First-principles data

We ran ωB97M-V//ωB97X-D3(BJ) on gaseous IrCp(CO)(NCMe) (name: (acetonitrile)(carbonyl)(cyclopentadienyl)iridium) and found that its Ir 5d weight in the excess-electron MO of the fragmented anion is 52 %, its C 2p weight in the excess-electron MO of the fragmented anion is 37 %, its O 2p weight in the excess-electron MO of the fragmented anion is 7 % and its root-mean-square (RMS) radius of the attached electron's orbital in the fragmented anion is 1.9 angstrom.

We ran transition-state theory on optB88-vdW//r2SCAN+rVV10 on the reaction Ta(NMe2)5 → Ta(NMe2)4* + NMe2* (Ta(NMe2)5 = pentakis(dimethylamido)tantalum) on bare W(110) (1.13 nm² cell, gas at 10 Pa) (remark: r2SCAN+rVV10 missed its lab check on sticking probabilities; the adsorbed molecule has a nearly broken bond) and found that its E<sub>a</sub>(from adsorbed state, 250 °C) in the Arrhenius rate law is 0.00 eV and its log10 k<sub>fwd</sub> (k<sub>fwd</sub> in s⁻¹, adsorbed reactant) at 250 °C is 12.4.

We ran harmonic transition-state theory on rev-vdW-DF2 on the elementary step CH<sub>3</sub>C(CH<sub>2</sub>)C(CH<sub>2</sub>)(CH<sub>3</sub>)O* + * → CH<sub>3</sub>C(CH)C(CH<sub>2</sub>)(CH<sub>3</sub>)O* + H* on Ru(0001) (remark: this method missed its lab check on barriers) and found that its log10 of the forward rate constant in s⁻¹ at 200 °C is 10.0, its log10 of the forward rate constant in s⁻¹ at 300 °C is 10.5, its log10 of the forward rate constant in s⁻¹ at 400 °C is 10.9 and its log₁₀(k_−1/s⁻¹), reverse step, per site with θ = 1 for each reacting adsorbate, T = 300 °C is 6.7.

When the reaction O-H* + Ru(EtCp)2 → O-Ru(EtCp)* + EtCpH (Ru(EtCp)2 = bis(ethylcyclopentadienyl)ruthenium) at a full inhibitor layer of butyl(dimethylamino)dimethylsilane (bound by SiMe2(nBu)(NMe2) + H* → SiC6H15* + C2H7N; 0.7 per nm²) on methyl-terminated amorphous SiO<sub>2</sub> with residual OH (2.8 Si-CH<sub>3</sub> and 1.4 OH per nm²), a model of SiOCH (surface cell area 1.45 nm², p = 10 Pa) is calculated with transition-state theory on r2SCAN+rVV10 (remark: not checked against measurements; one patch of a glass that a learned potential made; the slab may have a lower form; with estimated vibrations), the lg(r<sub>net</sub> / s⁻¹) per site, competing pathways excluded, T = 150 °C is -28.5, the lg(r<sub>net</sub> / s⁻¹) per site, competing pathways excluded, T = 250 °C is -22.3 and the lg(r<sub>net</sub> / s⁻¹) per site, competing pathways excluded, T = 350 °C is -18.1.

When a pair of neutral Sc and Fe atoms in vacuum (most stable electronic state found, E = 0 for the dissociated atoms) is calculated with scalar-relativistic r2SCAN (remark: not checked against measurements), the interaction energy ΔE<sub>int</sub> at 0.2 Å is 10225.3 eV, the interaction energy ΔE<sub>int</sub> at 0.25 Å is 6319.7 eV, the interaction energy ΔE<sub>int</sub> at 0.3 Å is 4052.5 eV, the interaction energy ΔE<sub>int</sub> at 0.35 Å is 2712.3 eV, the interaction energy ΔE<sub>int</sub> at 0.4 Å is 1896.4 eV and the interaction energy ΔE<sub>int</sub> at 0.45 Å is 1379.3 eV.

When an O vacancy near the interface of SiO2 on Si0.75Ge0.25(001) strained to Si (0.2 Å into the Si0.75Ge0.25 from interface 2, at a site bonded to 2 Si) is calculated with HSE (remark: one site in one model; one charge is only metastable; a charge may be bound only by the small cell; this method missed its lab check), the (+1/0) charge transition level above the VBM of amorphous SiO<sub>2</sub> is 3.38 eV and the E<sub>CBM</sub>(a-SiO<sub>2</sub>) − ε(+1/0) is 4.09 eV.

We ran rev-vdW-DF2 on substitutional Ge at the Si site 1.4 Å below the Si-terminated (011) surface of MnP-type RhSi (axis convention b < a < c) (remark: this method missed its lab check on pure metals) and found that its reaction energy ΔE for host + Ge(s) → Ge-substituted host + Si(s) is 0.59 eV and its energy of the impurity at this site relative to the same kind of site 4.2 Å deep (negative means more stable here) is -0.04 eV.

We ran HSE on missing O atom near the interface of amorphous Al<sub>2</sub>O<sub>3</sub> with amorphous InGa<sub>3</sub>Zn<sub>2</sub>O<sub>8</sub> (a-InGa<sub>3</sub>Zn<sub>2</sub>O<sub>8</sub> side, 0.8 Å from interface 2, local coordination 1 Al + 2 Ga) (remark: one site in one model) and found that its total spin magnetisation in charge state 0 is 0.00 μ_B and its shortest Al-Ga distance across the vacancy in charge state 0 is 2.65 angstrom.

When CHC(O)CHCO* → OCCHCO* + CH* on Co(0001) is calculated with optB88-vdW//rev-vdW-DF2 (remark: the same calculation in rev-vdW-DF2 missed its lab check), the activation energy from the adsorbed reactant is 0.37 eV.

When an O atom (bonded to H and C, and to Si of the surface) of intact adsorbed MeOH on clean p(2×2)-reconstructed Si<sub>0.5</sub>Ge<sub>0.5</sub>(100) surface with asymmetric dimers (θ = 0.82 nm⁻²) is calculated with r2SCAN on r2SCAN+rVV10 geometries (remark: one random arrangement of the alloy; less sure, as electrons probably drifted into a level that the hole pulls down), the Bader charge on O in the core-hole state, including the charge of the hole is -0.87 e and the number of electrons gained by the adsorbate on core-hole formation from Bader analysis, which overestimates the charge transfer is 0.32.

When a stack of amorphous Al2O3 on monolayer MoS2 (interface (1)) is calculated with HISS (remark: one small model of the interface; the same calculation in HSE06 missed its lab check), the valence band offset (VBM of monolayer MoS2 less that of amorphous Al2O3) is 1.06 eV and the conduction band offset (CBM of amorphous Al2O3 less that of monolayer MoS2) is 3.31 eV.

When Au(NH<sub>3</sub>)(g) dissociating to Au(g) and NH<sub>3</sub>(g) is calculated with B2GP-PLYP-D3(BJ)//ωB97X-D3(BJ) (remark: not checked against measurements), the BDE(0 K) is 0.52 eV.

When Cl⁻ formation from gaseous SiOCl by electron-induced ion-pair dissociation, leaving SiO⁺ is calculated with CCSD(T)//ωB97X-D3(BJ) (remark: not checked against measurements), the thermochemical threshold E<sub>th</sub>(0 K) is 9.79 eV.

When the gas-phase dissociation HfCl2(NMe2)2 → HfCl(NMe2)2 + Cl is calculated with PBE0-D3(BJ)//ωB97X-D3(BJ) (remark: not checked against measurements), the BDE(0 K) is 5.41 eV.

When an ordered monolayer of the phosphonic acid C4H11O3P (R-PO(OH)2 → RPO3H* + H*, R = butyl, H* on a surface anion) on clean anatase TiO<sub>2</sub>(101) surface is calculated with BEEF-vdW on rev-vdW-DF2 geometries (remark: this kind of calculation missed its lab check; at one density or more, protons moved, so the layer isn't quite the equation's product), the packing density with the lowest energy per molecule among 2.58, 3.45 and 5.17 is 3.45 molecules/nm².

We ran LAK ΔSCF on r2SCAN geometries on an O atom (neighbours Ga at 1.87 Å (which has 4 O), Zn at 2.02 Å (4 O), In at 2.24 Å (6 O), In at 2.50 Å (5 O); 3.08 Å from the defect) at interstitial H (charge -1; as H on metal; nearest metals Zn at 1.8 Å, In at 1.9 Å, Ga at 2.6 Å, Zn at 2.7 Å and Ga at 3.4 Å) in low-density amorphous InGaZnO<sub>4</sub> (5.53 g/cm³) (remark: not checked against measurements; a learned potential made the glass; usually not the lowest form at this charge; without the cell's charged background, about 0.2 eV higher per unit of positive charge) and found that its O 1s core-level binding energy shift relative to the O average in the defect-free film is 0.03 eV.